[MACE-MPA-0 (machine-learned potential)] Ga3AlN4 in Amm2, +2% uniaxial strain parallel to [010]: E_strain = 3.573 meV atom⁻¹, longitudinal stress in uniaxial tension (+) or compression (−) = 5.010 GPa
[r2SCAN+D3(BJ)] W3ReS4Se4 in P3m1: lattice parameter along the a axis = 3.235 Å, c = 25.34 Å, mass per unit volume = 8.548 g cm⁻³, mean nearest-neighbour (NN) spacing = 2.444 Å, shortest bond length from W to its first coordination sphere = 2.412 Å, first-shell W bond distance (max.) = 2.526 Å
[MEAM (force field)] MnFeCo3Ni3 in R-3m, -0.75% biaxial strain in the (0001) plane: cell volume per atom = 11.1 Å3/atom
[RPBE+SOC] TaPtS4, freestanding sheet: work function φ = 5.06 eV
[PBE+U] CdCr2O5 in Cmcm: ΔHf = -1.77 eV atom⁻¹
[r2SCAN+rVV10] MgZnGe2O6 in R3: hole effective mass (harmonic mean over directions) = 2.202 mₑ, Hill shear modulus = 91.21 GPa, polycrystalline Young's modulus (Hill) = 236.8 GPa, elastic constant C11 = 387.6 GPa, elastic constant C12 = 159.6 GPa
[SevenNet-l3i5 (machine-learned potential)] HgCdSe2 in P3m1, at p = 1 GPa: cell volume per atom = 29.8 Å3/atom
[GGA-PBEsol] TiNbN2 in C2/m: lattice parameter along the a axis = 10.05 Å, unit-cell edge length b = 3.033 Å, c = 5.294 Å, mass per unit volume = 7.070 g cm⁻³, mean nearest-neighbour (NN) spacing = 2.119 Å, angle β between the conventional lattice vectors a and c = 100.5 degrees